Simulation summary

With r²SCAN on HSE06 geometries, we obtain for a complex of substitutional S and substitutional S in C (Fd-3m, No. 227) (charge +1, spin 1/2, about C2h symmetry, nucleus: C with 4 C at 1.54 to 1.58 Å, 2.62 Å from the atom with the most spin, mean of 4 alike) (remark: in a test radical the isotropic part was over 25% off the all-electron value) a ¹³C isotropic hyperfine parameter a_iso of 7.65 MHz and a b(¹³C) (where A∥ = a + 2b) of 0.55 MHz.

Calculations on a complex of a native C interstitial and substitutional Mg on the Si site in 4H-SiC (P6_3mc, No. 186) (4H polytype, charge +1, spin 1/2, on the quasi-cubic site of Si, about Cs symmetry, nucleus: C with 3 C at 1.52 to 1.66 Å and 1 Mg at 1.91 Å, part of the defect and with the most spin) with hybrid DFT (HSE06) yield a ¹³C isotropic hyperfine parameter a_iso of 187 MHz, a b(¹³C) (where A∥ = a + 2b) of 56.2 MHz, an integrated spin magnetization in the atom's Voronoi volume of 0.529 electrons, a spin-up minus spin-down s occupation in the atom's PAW sphere of 0.036 electrons and a l = 1 component of the spin population in the atom's PAW sphere of 0.308 electrons.